crystal & space group & case & method & result \\
\hline
La4Cu2O & C2/m & (20-1) surface & r2SCAN+rVV10 & WF 2.92 eV \\
orthorhombic CuIr₂Sm₂(001) & Immm & - & r²SCAN & specific surface energy 1.28 J/m² \\
orthorhombic BaMgP₂Sr & Cmc2₁ & temperature: 900, bands: hse06, carriers: electrons, doping: 19 & derived from AMSET without the carriers' screening of phonons (r2SCAN's bands fitted to HSE06's, with spin-orbit coupling), and from the phonons' Boltzmann equation (r2SCAN+rVV10) & n-type zT_max at 900 K with κ_lat extrapolated from 300 K 0.343 \\
orthorhombic Cs₂PtS₂ & Immm & - & strained cells' stresses (r2SCAN+rVV10) & longitudinal elastic modulus (AMSET input) 65 GPa \\